{"compound": "IrPtNi2Si4", "space_group": "Pm, #6", "system": "neutral native Ni interstitial (Ni_{i}), 32 atoms per supercell", "method": "PBEsol", "maximum atomic displacement in the host lattice [Å]": 0.227}
{"compound": "GeSi4C4Sn", "space_group": "P3m1", "system": "neutral Si vacancy (site 1 of 4), 30-atom cell", "method": "PBE", "maximum atomic displacement in the host lattice [Å]": 0.363}
{"compound": "elpasolite Cs2NaYF6", "space_group": "Fm-3m", "system": "neutral Na interstitial, 30-atom cell", "method": "PBE", "maximum atomic displacement in the host lattice [Å]": 0.714}
{"compound": "gallium niobate", "space_group": "Pmc2_1, #26", "system": "neutral Ga vacancy (V_{Ga}), 24 atoms per supercell", "method": "PBEsol", "remark": "doubtful", "maximum atomic displacement in the host lattice [Å]": 1.625}
{"compound": "Ti4CN3", "space_group": "Cmmm, #65", "system": "neutral O interstitial (O_{i}), 32 atoms per supercell", "method": "r2SCAN", "maximum atomic displacement in the host lattice [Å]": 0.311}
{"compound": "Si4CGe3", "space_group": "Amm2", "system": "neutral H interstitial, 32-atom cell", "method": "PBEsol", "maximum atomic displacement in the host lattice [Å]": 1.488}
{"compound": "NaLiNb2O6", "space_group": "R3", "system": "neutral Li interstitial, 40-atom cell", "method": "PBEsol", "maximum atomic displacement in the host lattice [Å]": 0.421}
{"compound": "silicon-I", "system": "neutral native Si interstitial (Si_{i}), 32 atoms per supercell", "method": "PBE", "maximum atomic displacement in the host lattice [Å]": 0.112}
{"compound": "TiNbB4", "space_group": "P6/mmm, #191", "system": "neutral C interstitial (C_{i}), 24 atoms per supercell", "method": "r2SCAN", "maximum atomic displacement in the host lattice [Å]": 0.163}
{"compound": "ordered GaAs0.5Sb0.5", "space_group": "R3m, #160", "system": "neutral H interstitial (H_{i}), 32 atoms per supercell", "method": "PBEsol", "maximum atomic displacement in the host lattice [Å]": 0.461}
{"compound": "Sc3AlO6", "space_group": "R3, #146", "system": "neutral F interstitial (F_{i}), 40 atoms per supercell", "method": "PBEsol", "maximum atomic displacement in the host lattice [Å]": 0.208}
{"compound": "zinc blende ZnS", "space_group": "F-43m", "system": "neutral H interstitial, 32-atom cell", "method": "LDA", "maximum atomic displacement in the host lattice [Å]": 0.579}
{"compound": "SnSi2Ge3", "space_group": "P3m1, #156", "system": "neutral Li interstitial (Li_{i}), 24 atoms per supercell", "method": "PBEsol", "maximum atomic displacement in the host lattice [Å]": 0.078}
{"compound": "ordered Hf0.5Ti0.5O2", "space_group": "P2_1/m, #11", "system": "neutral F interstitial (F_{i}), 24 atoms per supercell", "method": "PBEsol", "maximum atomic displacement in the host lattice [Å]": 0.472}
{"compound": "cesium dihydrogen phosphate", "space_group": "P2_1/m, #11", "system": "neutral native O interstitial (O_{i}), 32 atoms per supercell", "method": "r2SCAN", "remark": "doubtful: the cell's symmetry or starting geometry may have kept it from a lower structure", "maximum atomic displacement in the host lattice [Å]": 0.253}
{"compound": "MgSnSb2", "space_group": "R3m, #160", "system": "neutral Cu interstitial (Cu_{i}), 28 atoms per supercell", "method": "PBEsol", "maximum atomic displacement in the host lattice [Å]": 2.807}